[DFT (r2SCAN)] monoclinic Al2Se5 [No. 12], 2D sheet, N = 2 layers: IP = 5.6 eV
[rSCAN] orthorhombic CdHg2STe2 [No. 44], (1 0 0)-oriented surface, slab thickness = 11.2 Å: IP = 5.3 eV
[optB86b-vdW] CdO, (10-10) thin film, ~13 Å thick: IP = 5.8 eV
[HISS] ThIrBi [F-43m], (110) surface, 12.0 Å film: IP = 3.7 eV
[DFT (r2SCAN)] orthorhombic LaCrS3 [No. 62], (0 1 0)-oriented surface, slab thickness = 3.8 Å: IP = 5.3 eV
[r²SCAN+D3(BJ)-ATM] orthorhombic Ag3AsS4 [No. 31], (1 0 0)-oriented surface, slab thickness = 7.7 Å: IP = 6.0 eV
[DFT (r2SCAN)] Ti2Pt2InBi [I-42d], (110) surface, 4.4 Å film: IP = 4.2 eV
[DFT (PBEsol)] Sr2Sn3O8 [C2/m], (110) surface, 5.6 Å film: IP = 5.4 eV